Computed values

Ga₂Al₅As₂Sb₅ in R3m by DFT (PBEsol) -> polycrystalline shear modulus in the Voigt-Reuss-Hill approximation 31.87 GPa, VRH-averaged elastic modulus E 80.63 GPa, elastic constant C11 104.8 GPa, elastic constant C12 35.40 GPa, elastic constant C13 30.18 GPa
MnSc2O in R3m by SevenNet-l3i5 (machine-learned potential) (remark: doubtful: it relaxed to a cell whose proportions differ from the given one's by over 8%) -> polycrystalline shear modulus in the Voigt-Reuss-Hill approximation 49.01 GPa, VRH-averaged elastic modulus E 134.3 GPa, elastic constant C11 288.1 GPa, elastic constant C12 176.2 GPa, elastic constant C13 121.5 GPa, elastic constant C33 195.3 GPa
Ir₂CuAl in Fm3̄m by MACE-MPA-0 (machine-learned potential) -> polycrystalline shear modulus in the Voigt-Reuss-Hill approximation 97.53 GPa, VRH-averaged elastic modulus E 257.6 GPa, elastic constant C11 328.2 GPa, elastic constant C12 194.8 GPa, elastic constant C44 125.8 GPa, ν_VRH 0.321
LuZnAsO in P4/nmm by PET-MAD-S 1.6 (machine-learned potential) -> polycrystalline shear modulus in the Voigt-Reuss-Hill approximation 35.39 GPa, VRH-averaged elastic modulus E 92.85 GPa, elastic constant C11 184.5 GPa, elastic constant C12 46.60 GPa, elastic constant C13 44.91 GPa, elastic constant C33 115.6 GPa
Sn₂Au₄SbBi in I4/mmm by PET-MAD-S 1.6 (machine-learned potential) -> polycrystalline shear modulus in the Voigt-Reuss-Hill approximation 10.65 GPa, VRH-averaged elastic modulus E 30.68 GPa, ν_VRH 0.440
GeSi₇C₈ in F4̄3m by PET-OMAD-S (machine-learned potential) -> polycrystalline shear modulus in the Voigt-Reuss-Hill approximation 169.4 GPa, VRH-averaged elastic modulus E 399.9 GPa, elastic constant C11 363.1 GPa, elastic constant C12 131.1 GPa, elastic constant C44 218.3 GPa, ν_VRH 0.180
Cd₄MgBeS₂Se₄ in Cm by PET-OMat-S (machine-learned potential) -> polycrystalline shear modulus in the Voigt-Reuss-Hill approximation 18.18 GPa, VRH-averaged elastic modulus E 48.63 GPa, highest Γ-point phonon frequency of the simulation cell 517.4 cm⁻¹, ΔH_mix relative to Cd₂BeSSe₂ (P3m1) and Cd₂MgSSe₂ (P3m1) -1.407 meV per atom, ν_VRH 0.337, polycrystalline P-wave velocity 4.002 km/s
CuHf2Sb3 in P-4m2 by PET-OMAD-S (machine-learned potential) -> polycrystalline shear modulus in the Voigt-Reuss-Hill approximation 42.28 GPa, VRH-averaged elastic modulus E 110.7 GPa, elastic constant C11 127.9 GPa, elastic constant C12 76.53 GPa, elastic constant C13 75.94 GPa, elastic constant C33 164.0 GPa
Mg₉InGa₂ in P4/mmm by SevenNet-0 (machine-learned potential) -> polycrystalline shear modulus in the Voigt-Reuss-Hill approximation 7.67 GPa, VRH-averaged elastic modulus E 21.60 GPa, elastic constant C11 52.98 GPa, elastic constant C12 32.78 GPa, elastic constant C13 32.62 GPa, elastic constant C33 51.50 GPa
Ge₅C₃ in I4̄2m by DFT (PBEsol) -> polycrystalline shear modulus in the Voigt-Reuss-Hill approximation 107.1 GPa, VRH-averaged elastic modulus E 255.2 GPa, elastic constant C11 244.5 GPa, elastic constant C12 83.01 GPa, elastic constant C13 87.68 GPa
YNi₂Ge in P6₃/mmc by SevenNet-0 (machine-learned potential) -> polycrystalline shear modulus in the Voigt-Reuss-Hill approximation 39.38 GPa, VRH-averaged elastic modulus E 102.8 GPa, elastic constant C11 189.1 GPa, elastic constant C12 103.6 GPa, elastic constant C13 60.47 GPa, elastic constant C33 78.65 GPa
Be4SO3 in Amm2 by MACE-MPA-0 (machine-learned potential) -> polycrystalline shear modulus in the Voigt-Reuss-Hill approximation 89.29 GPa, VRH-averaged elastic modulus E 223.9 GPa, highest Γ-point phonon frequency of the simulation cell 809.8 cm⁻¹, ΔH_mix relative to BeO (P42/mnm) and BeS (P42/mnm) 226.9 meV per atom, ν_VRH 0.254, polycrystalline P-wave velocity 9.985 km/s
Sn6PbSi3 in R3m by PET-OMAD-S (machine-learned potential) -> polycrystalline shear modulus in the Voigt-Reuss-Hill approximation 17.03 GPa, VRH-averaged elastic modulus E 45.39 GPa, elastic constant C11 68.18 GPa, elastic constant C12 31.96 GPa, elastic constant C13 30.77 GPa, elastic constant C33 85.08 GPa
Ta₄Nb₅ in P3̄m1 by MACE-MPA-0 (machine-learned potential) -> polycrystalline shear modulus in the Voigt-Reuss-Hill approximation 17.60 GPa, VRH-averaged elastic modulus E 51.07 GPa, elastic constant C11 195.6 GPa, elastic constant C12 154.7 GPa, elastic constant C13 169.1 GPa, elastic constant C33 188.5 GPa
ZrSn₅N₈ in R3̄m by PET-MAD-S 1.6+D3(BJ) (machine-learned potential) -> polycrystalline shear modulus in the Voigt-Reuss-Hill approximation 101.0 GPa, VRH-averaged elastic modulus E 257.4 GPa, elastic constant C11 348.8 GPa, elastic constant C12 124.9 GPa, elastic constant C13 105.0 GPa, elastic constant C33 343.5 GPa
TiV₂Ir in P4₂/mmc by PET-OMat-S (machine-learned potential) -> polycrystalline shear modulus in the Voigt-Reuss-Hill approximation 81.28 GPa, VRH-averaged elastic modulus E 216.2 GPa, elastic constant C11 355.1 GPa, elastic constant C12 156.4 GPa, elastic constant C13 146.2 GPa, elastic constant C33 303.4 GPa